Computed values

Task: estimate the r2SCAN result for Ca₂MgBiN (P4/mmm) (remark: metallic, and in good metals electrons carry most of the heat).
Answer: bulk modulus divided by modulus of rigidity 1.20, longitudinal speed of sound 5.15 km s⁻¹, transverse speed of sound 3.24 km s⁻¹, average elastic wave velocity vm 3.56 km s⁻¹, θD 383 K and κph,min 0.84 W/mK

Task: estimate the r2SCAN result for Fe₅Ni₆Ge (Immm) (remark: metallic, and in good metals electrons carry most of the heat).
Answer: bulk modulus divided by modulus of rigidity 2.32, longitudinal speed of sound 5.80 km s⁻¹, transverse speed of sound 3.03 km s⁻¹, average elastic wave velocity vm 3.39 km s⁻¹, θD 450 K and κph,min 1.3 W/mK

Q: What does r2SCAN+rVV10 give for CsHg2VCl8 (P-1)?
A: The calculated minimum direct energy gap is 1.07 eV and the calculated band gap with SOC is 1.07 eV.

Q: What does r2SCAN give for Pt₆SnTe₂ (I4mm)?
A: The Pt 5d partial density of states at the Fermi level per eV per Pt atom is 0.28, the Sn 5s partial density of states at the Fermi level per eV per Sn atom is 0.033, the Sn 5p partial density of states at the Fermi level per eV per Sn atom is 0.13, the Te 5s partial density of states at the Fermi level per eV per Te atom is 0.030 and the Te 5p partial density of states at the Fermi level per eV per Te atom is 0.38.

Task: estimate the r2SCAN result for PbNiOsO₆ (P312).
Answer: mean combined spin moment of each Ni atom and the polarization it induces 1.99 μB

Q: What does r2SCAN give for HfTaCAs (P3̄m1)?
A: The shear modulus of elasticity is 139 GPa, the Young's modulus of elasticity is 341 GPa, the transverse contraction ratio is 0.22, the ρ is 12.4 g/cm^3, the bulk modulus −V(∂P/∂V) is 206 GPa and the universal anisotropy factor AU is 0.25.

Task: estimate the r2SCAN result for YSc (P3̄m1).
Answer: saturation magnetization 0.27 T and spin polarization at EF 1 %

Q: What does r2SCAN+rVV10 give for Cs₂Rb₃KCl₆ (C2/m)?
A: The me* (DOS) is 0.43 m0, the 300 K effective density of conduction-band states NC is 7e+18 cm⁻³, the energy separation to the next conduction band is 0.64 eV, the effective mass (holes) is 6.3 m0, the hole DOS mass mdh is 14 m0 and the valence band effective density of states Nv at 300 K is 1.3e+21 cm⁻³.